First-principles data

Within r²SCAN+rVV10, BiSb<sub>3</sub>Te<sub>6</sub> [R3m] is found to have a density ρ of 6.62 g cm⁻³, an energy relative to the most stable decomposition products of -4 meV atom⁻¹ and a cohesive energy of 2.74 eV atom⁻¹.
When NbSnS2 (P63/mmc) is measured, the density is 5.51 g/cm³ (X-ray density, X-ray powder diffraction). Within r²SCAN+rVV10, NbSnS<sub>2</sub> [P6<sub>3</sub>/mmc] is found to have a density ρ of 5.50 g cm⁻³, an energy relative to the most stable decomposition products of -20 meV atom⁻¹, a cohesive energy of 5.11 eV atom⁻¹ and a D(E<sub>F</sub>) of 0.27 per eV per atom.